{"compound": "pristine iridium (111) substrate", "system": "surface Ir atom (bonded to H and 9 Ir; 0.1 Å above the adsorbate-free surface's top heavy atom) beside the adsorbed product of the step N2H4 → NHNH2* + H* (N2H4 dissociates at a bond to H), coverage 0.98 × 10¹⁴ cm⁻²", "method": "RPBE ΔSCF on r2SCAN+rVV10 geometries", "remark": "the product may have lower forms", "core-level Ir 4f7/2 binding energy (from the Fermi level, calibrated to one measured line) [eV]": 60.55, "core-level Ir 4f7/2 binding-energy shift (relative to the substrate's own line) [eV]": -0.26}